- PdSn/GaN(0001) stack: r2SCAN interfacial energy γ 1.76 J/m^2